| crystal | space group | case | method | remark | result | lab value |
|---|---|---|---|---|---|---|
| PtSeTe | P3m1 | (11-20) surface, 9.8 Å film | DFT-PBEsol | - | surface energy γ 0.96 J/m^2 | - |
| Hf2PbSi | Pmn21, #31 | (100) surface, 5.9 Å thick | DFT-PBE | - | average nearest-neighbor distance ⟨d_NN⟩ 2.769 Å; height difference between the highest and lowest nuclei in the film 5.250 Å; separation of the closest pair of atoms 2.676 Å | - |
| dhcp palladium | - | (0001) surface, 6.8 Å thick | DFT-PBEsol | - | average nearest-neighbor distance ⟨d_NN⟩ 2.733 Å; height difference between the highest and lowest nuclei in the film 4.484 Å; separation of the closest pair of atoms 2.733 Å | - |
| HfZr2N3 | P-3m1, #164 | - | DFT-PBEsol | - | D(E) averaged from about 0.2 eV below to about 0.2 eV above E_F 0.301 states/eV per atom | - |
| In2GaN3 | Cmc21, #36 | (100) surface, 15.6 Å thick | DFT (LDA) | doubtful: it includes the strain energy of another functional's geometry | surface energy γ 1.71 J/m^2 | - |
| beta-silicon nitride | - | C_N center (site 1 of 2), sublattice concentration 1/24 | DFT-HSE06 | - | calculated widest DOS gap near the Fermi level E_F 2.743 eV; calculated occupied-unoccupied gap 2.459 eV; net μ_spin per cell 1 Bohr magnetons; largest single-site spin moment (m_max) 0.379 Bohr magnetons | undoped Si3N4 (amorphous): band gap = 5.0 eV (298 K) |
| Sb4S3Se3 | P21/m, #11 | Cd_Sb center (6-fold site), 12.5% Cd substitution | r²SCAN+D3(BJ) | - | lattice parameter along the a axis 10.79 Å; cell length b 3.895 Å; lattice parameter c 12.16 Å; doped-site bond distance d_avg, averaged over the 6 nearest neighbours 2.786 Å; relative change in mean atomic volume -2.063 % | - |
| Rb2SnBr3Cl3 | Fmm2, #42 | - | r²SCAN+D3(BJ)-ATM | - | volume per atom 31.1 Å³/atom | - |
| hexagonal graphite (carbon) | - | neutral V_C center (site 1 of 2), 48-site supercell | r²SCAN+rVV10 | doubtful: the moment doesn't fit the electron count, so bands are partly filled on this k-mesh | net μ_spin per cell 0.521 Bohr magnetons; largest single-site spin moment (m_max) 0.103 Bohr magnetons | - |
| ScAgSn | P-62m, #189 | - | DFT-PBE | doubtful: it includes the strain energy of another functional's geometry | ΔH_f -0.45 eV/atom | - |
| Ni3In2Bi2 | C2/m, #12 | (001) surface, 10.2 Å thick | DFT-PBEsol | - | electron work function 4.27 eV | - |
| Ga4AlP5 | I-4m2, #119 | (100) surface, 5.8 Å thick | DFT-PBE | - | average nearest-neighbor distance ⟨d_NN⟩ 2.360 Å; height difference between the highest and lowest nuclei in the film 4.320 Å; separation of the closest pair of atoms 2.332 Å | - |
| Zr2TiPtSi4 | Pm | neutral Pt-on-Si antisite (next to 2 Pt, 3 Si, 1 Ti and 4 Zr), 32-atom cell, from the pure elements | PET-OMat-S (machine-learned potential) | - | formation energy E_f -0.97 eV | - |
| Sc2Ge2S5 | P-3m1 | - | rev-vdW-DF2 | - | calculated smallest valence-to-conduction band gap at the same k-point 0.944 eV | - |
| In2Al2As3Sb | R3m, #160 | Sn_Sb center, sublattice concentration 1/4 | DFT-PBEsol | - | lattice parameter along the a axis 4.205 Å; lattice parameter c 42.13 Å; doped-site bond distance d_avg, averaged over the 4 nearest neighbours 2.697 Å; relative change in mean atomic volume -0.353 % | - |
| Ca3NbO4 | Pm-3m, #221 | Na_Ca center, sublattice concentration 1/12 | DFT-PBE | - | D(E) averaged from about 0.4 eV below to about 0.4 eV above E_F 0.382 states/eV per atom | - |